Relaxed structures from a DFT study of interstitial C in C (Fd-3m)

They can include metastable forms, forms that only their symmetry keeps from distorting, and reference structures, such as a clean host or a free molecule. Many lattices were held, and may come from another functional. Learned potentials proposed many of the starting structures, and made any amorphous part.

A supercell with the defect (97 C atoms, charge +1, net moment 1 μB), relaxed in r2SCAN:
97
Lattice="-7.1196 3.5598 3.5598 -7.1196 -5.3397 1.7799 0 1.7799 8.8994" pbc="T T T"
C -3.997 -2.214 1.333
C -2.213 -0.443 1.333
C -6.689 -4.885 2.205
C -4.902 -3.104 2.217
C -3.116 -1.324 2.225
C -4.88 0.444 2.23
C -1.331 0.451 2.221
C -7.561 -3.998 3.106
C -5.788 -2.215 3.119
C -7.563 -0.433 3.134
C -4.003 -0.442 3.118
C -5.77 1.315 3.126
C -2.218 1.339 3.122
C -10.222 -3.115 4.005
C -6.676 -3.112 4.005
C -8.455 -1.337 4.011
C -4.911 -1.324 4.013
C -6.678 0.443 4.021
C -3.117 0.447 4.005
C -8.46 2.2 4.022
C -4.894 2.226 4.004
C -11.117 -2.224 4.898
C -7.565 -2.227 4.904
C -4.035 -2.206 4.898
C -2.238 -0.463 4.885
C -9.344 -0.446 4.896
C -5.794 -0.445 4.907
C -7.561 1.337 4.894
C -4.005 1.336 4.893
C -5.783 3.125 4.879
C -8.44 -3.116 5.803
C -10.236 -1.331 5.793
C -6.695 -1.341 5.805
C -3.139 -1.335 5.786
C -4.904 0.446 5.786
C -1.356 0.391 5.772
C -8.465 0.471 5.769
C -6.675 2.234 5.768
C -3.121 2.217 5.795
C -7.562 -4.089 6.636
C -7.562 -0.374 6.644
C -9.333 -2.214 6.702
C -5.804 -2.247 6.704
C -4.032 -0.465 6.675
C -11.134 -0.432 6.67
C -2.293 1.235 6.667
C -9.354 1.353 6.668
C -5.774 1.36 6.66
C -7.561 3.107 6.655
C -6.595 -3.326 7.537
C -8.545 -1.14 7.549
C -6.67 3.969 7.537
C -12.018 -1.328 7.555
C -4.909 -1.34 7.578
C -3.155 0.4 7.567
C -10.284 0.495 7.562
C -6.658 0.499 7.551
C -1.422 2.033 7.577
C -8.462 2.229 7.553
C -4.883 2.232 7.558
C -7.562 -2.864 8.444
C -11.121 -2.217 8.448
C -12.906 -0.449 8.45
C -5.767 3.1 8.448
C -7.563 -1.584 8.462
C -9.414 -0.342 8.456
C -5.717 -0.346 8.45
C -7.563 1.36 8.45
C -3.982 1.351 8.451
C -10.235 -1.321 9.328
C -4.855 0.494 9.347
C -6.668 2.227 9.345
C -3.087 2.226 9.335
C -6.593 -1.126 9.374
C -12.025 0.441 9.351
C -8.475 0.501 9.355
C -9.32 -2.228 10.203
C -5.795 -2.205 10.207
C -11.115 -0.452 10.236
C -9.356 1.355 10.243
C -5.768 1.353 10.242
C -7.563 3.093 10.238
C -3.968 3.096 10.232
C -7.559 -0.358 10.272
C -11.969 -1.381 11.124
C -8.435 -1.327 11.106
C -10.236 0.445 11.125
C -8.462 2.223 11.137
C -6.656 3.953 11.139
C -6.671 0.486 11.153
C -12.832 -0.546 12.02
C -9.337 -0.445 12.009
C -11.126 1.33 12.016
C -9.353 3.099 12.022
C -7.558 4.826 12.043
C -12.012 0.437 12.895
C -10.241 2.218 12.91

A supercell with the defect (97 C atoms, charge +1, net moment 1 μB), relaxed in HSE06:
97
Lattice="-7.1196 3.5598 3.5598 -7.1196 -5.3397 1.7799 0 1.7799 8.8994" pbc="T T T"
C -3.997 -2.214 1.333
C -2.213 -0.443 1.333
C -6.689 -4.885 2.205
C -4.901 -3.104 2.218
C -3.116 -1.324 2.225
C -4.88 0.444 2.23
C -1.331 0.451 2.221
C -7.561 -3.998 3.106
C -5.788 -2.215 3.119
C -7.564 -0.433 3.134
C -4.004 -0.442 3.118
C -5.771 1.316 3.127
C -2.218 1.339 3.122
C -10.222 -3.115 4.005
C -6.676 -3.112 4.005
C -8.455 -1.337 4.01
C -4.911 -1.324 4.013
C -6.678 0.443 4.02
C -3.117 0.447 4.005
C -8.46 2.2 4.022
C -4.894 2.226 4.004
C -11.117 -2.224 4.898
C -7.565 -2.227 4.903
C -4.035 -2.206 4.898
C -2.237 -0.463 4.885
C -9.344 -0.446 4.897
C -5.794 -0.446 4.907
C -7.561 1.337 4.894
C -4.005 1.336 4.893
C -5.783 3.125 4.879
C -8.44 -3.116 5.803
C -10.236 -1.331 5.793
C -6.694 -1.341 5.805
C -3.138 -1.335 5.786
C -4.904 0.446 5.786
C -1.355 0.392 5.773
C -8.465 0.471 5.769
C -6.675 2.233 5.768
C -3.121 2.216 5.795
C -7.561 -4.088 6.637
C -7.563 -0.375 6.645
C -9.334 -2.214 6.702
C -5.803 -2.248 6.704
C -4.032 -0.465 6.675
C -11.134 -0.432 6.67
C -2.293 1.236 6.667
C -9.354 1.352 6.668
C -5.775 1.36 6.66
C -7.561 3.107 6.655
C -6.591 -3.325 7.535
C -8.547 -1.14 7.548
C -6.67 3.969 7.537
C -12.018 -1.328 7.555
C -4.908 -1.34 7.578
C -3.155 0.399 7.567
C -10.283 0.495 7.562
C -6.659 0.497 7.551
C -1.424 2.034 7.579
C -8.462 2.229 7.553
C -4.883 2.231 7.558
C -7.562 -2.864 8.444
C -11.122 -2.217 8.448
C -12.906 -0.449 8.45
C -5.717 -0.346 8.449
C -5.768 3.101 8.448
C -7.563 -1.584 8.462
C -9.415 -0.342 8.457
C -7.563 1.36 8.45
C -3.982 1.351 8.45
C -10.235 -1.321 9.328
C -4.855 0.494 9.347
C -6.668 2.226 9.345
C -3.087 2.226 9.335
C -6.59 -1.127 9.376
C -12.025 0.441 9.351
C -8.474 0.5 9.354
C -9.321 -2.228 10.203
C -5.794 -2.205 10.207
C -11.116 -0.452 10.237
C -9.356 1.355 10.243
C -5.769 1.353 10.241
C -7.563 3.093 10.238
C -3.968 3.096 10.232
C -7.559 -0.359 10.271
C -11.968 -1.382 11.124
C -8.435 -1.328 11.106
C -10.235 0.445 11.125
C -8.462 2.223 11.137
C -6.656 3.955 11.138
C -6.671 0.485 11.153
C -12.831 -0.546 12.021
C -9.337 -0.445 12.008
C -11.126 1.33 12.016
C -9.353 3.1 12.022
C -7.559 4.828 12.042
C -12.012 0.436 12.895
C -10.24 2.218 12.91

A supercell with the defect (97 C atoms, charge +1, net moment 1 μB), relaxed in PBEsol:
97
Lattice="-7.1196 3.5598 3.5598 -7.1196 -5.3397 1.7799 0 1.7799 8.8994" pbc="T T T"
C -3.997 -2.214 1.334
C -2.213 -0.443 1.333
C -6.689 -4.885 2.204
C -4.902 -3.104 2.217
C -3.117 -1.324 2.225
C -4.88 0.444 2.23
C -1.331 0.451 2.221
C -7.561 -3.998 3.106
C -5.788 -2.215 3.119
C -7.564 -0.432 3.134
C -4.004 -0.443 3.118
C -5.77 1.315 3.127
C -2.218 1.339 3.122
C -10.222 -3.115 4.005
C -6.676 -3.112 4.005
C -8.455 -1.337 4.01
C -4.911 -1.324 4.013
C -6.678 0.443 4.021
C -3.117 0.447 4.005
C -8.461 2.2 4.022
C -4.894 2.226 4.004
C -11.117 -2.224 4.898
C -7.565 -2.227 4.903
C -4.036 -2.205 4.899
C -2.238 -0.464 4.885
C -9.345 -0.447 4.896
C -5.794 -0.446 4.907
C -7.56 1.337 4.894
C -4.005 1.336 4.893
C -5.783 3.125 4.879
C -8.44 -3.116 5.803
C -10.236 -1.332 5.793
C -6.694 -1.341 5.805
C -3.139 -1.335 5.786
C -4.904 0.446 5.786
C -1.356 0.392 5.773
C -8.466 0.471 5.769
C -6.675 2.234 5.768
C -3.121 2.216 5.795
C -7.562 -4.089 6.636
C -7.562 -0.375 6.644
C -9.333 -2.215 6.702
C -5.804 -2.247 6.704
C -4.033 -0.465 6.675
C -11.134 -0.432 6.67
C -2.294 1.235 6.666
C -9.355 1.352 6.668
C -5.774 1.36 6.66
C -7.562 3.107 6.655
C -6.591 -3.325 7.533
C -8.548 -1.141 7.546
C -6.669 3.968 7.537
C -12.018 -1.328 7.555
C -4.909 -1.34 7.578
C -3.156 0.399 7.568
C -10.284 0.495 7.561
C -6.658 0.497 7.551
C -1.425 2.035 7.581
C -8.462 2.228 7.553
C -4.883 2.231 7.557
C -7.562 -2.868 8.444
C -11.121 -2.217 8.447
C -12.906 -0.449 8.45
C -5.716 -0.345 8.448
C -5.767 3.1 8.448
C -7.562 -1.58 8.461
C -9.416 -0.341 8.458
C -7.563 1.359 8.45
C -3.981 1.352 8.45
C -10.235 -1.321 9.328
C -4.854 0.495 9.348
C -6.668 2.227 9.345
C -3.086 2.227 9.335
C -6.589 -1.127 9.378
C -12.025 0.441 9.351
C -8.475 0.5 9.355
C -9.32 -2.227 10.203
C -5.795 -2.205 10.207
C -11.116 -0.451 10.236
C -9.357 1.355 10.244
C -5.768 1.353 10.242
C -7.563 3.094 10.238
C -3.967 3.095 10.233
C -7.56 -0.358 10.272
C -11.968 -1.382 11.124
C -8.435 -1.327 11.106
C -10.236 0.445 11.125
C -8.462 2.224 11.137
C -6.656 3.955 11.138
C -6.67 0.486 11.153
C -12.83 -0.546 12.022
C -9.337 -0.445 12.008
C -11.126 1.33 12.016
C -9.354 3.1 12.022
C -7.557 4.827 12.043
C -12.013 0.436 12.895
C -10.241 2.217 12.91

A supercell with the defect (97 C atoms, charge +1, net moment 1 μB), relaxed in RPBE:
97
Lattice="-7.1196 3.5598 3.5598 -7.1196 -5.3397 1.7799 0 1.7799 8.8994" pbc="T T T"
C -3.997 -2.214 1.334
C -2.214 -0.443 1.333
C -6.688 -4.885 2.205
C -4.902 -3.104 2.218
C -3.117 -1.324 2.225
C -4.88 0.444 2.23
C -1.331 0.451 2.221
C -7.561 -3.998 3.106
C -5.788 -2.215 3.119
C -7.564 -0.432 3.135
C -4.004 -0.442 3.118
C -5.77 1.316 3.127
C -2.218 1.339 3.122
C -10.222 -3.115 4.005
C -6.676 -3.112 4.005
C -8.455 -1.337 4.011
C -4.911 -1.324 4.013
C -6.678 0.443 4.021
C -3.117 0.447 4.005
C -8.461 2.2 4.022
C -4.893 2.226 4.004
C -11.117 -2.224 4.898
C -7.565 -2.227 4.903
C -4.036 -2.206 4.899
C -2.238 -0.463 4.885
C -9.345 -0.447 4.896
C -5.794 -0.446 4.907
C -7.56 1.337 4.894
C -4.005 1.336 4.893
C -5.783 3.125 4.879
C -8.441 -3.116 5.803
C -10.236 -1.332 5.792
C -6.694 -1.341 5.805
C -3.138 -1.335 5.786
C -4.904 0.446 5.786
C -1.356 0.392 5.773
C -8.466 0.471 5.769
C -6.675 2.234 5.768
C -3.121 2.217 5.794
C -7.562 -4.089 6.635
C -7.562 -0.375 6.644
C -9.333 -2.215 6.702
C -5.804 -2.247 6.704
C -4.033 -0.465 6.675
C -11.134 -0.432 6.67
C -2.294 1.236 6.666
C -9.355 1.352 6.668
C -5.774 1.36 6.66
C -7.562 3.107 6.655
C -6.591 -3.325 7.533
C -8.548 -1.141 7.545
C -6.669 3.968 7.536
C -12.018 -1.328 7.555
C -4.909 -1.34 7.578
C -3.156 0.399 7.568
C -10.284 0.495 7.561
C -6.658 0.497 7.551
C -1.425 2.035 7.582
C -8.462 2.228 7.553
C -4.883 2.231 7.557
C -7.562 -2.868 8.444
C -11.121 -2.217 8.447
C -12.906 -0.449 8.45
C -5.716 -0.346 8.449
C -5.767 3.1 8.448
C -7.562 -1.58 8.461
C -9.415 -0.342 8.457
C -7.563 1.359 8.45
C -3.981 1.351 8.45
C -10.235 -1.321 9.328
C -4.854 0.494 9.348
C -6.668 2.227 9.345
C -3.086 2.227 9.336
C -6.59 -1.127 9.378
C -12.025 0.441 9.351
C -8.475 0.5 9.355
C -9.32 -2.227 10.203
C -5.795 -2.205 10.207
C -11.116 -0.451 10.236
C -9.357 1.355 10.244
C -5.769 1.353 10.242
C -7.563 3.094 10.238
C -3.967 3.096 10.233
C -7.56 -0.359 10.273
C -11.968 -1.382 11.124
C -8.435 -1.327 11.106
C -10.236 0.445 11.125
C -8.462 2.224 11.137
C -6.656 3.955 11.138
C -6.67 0.486 11.153
C -12.83 -0.546 12.022
C -9.337 -0.445 12.009
C -11.126 1.33 12.016
C -9.354 3.1 12.022
C -7.557 4.827 12.044
C -12.013 0.437 12.895
C -10.241 2.217 12.91
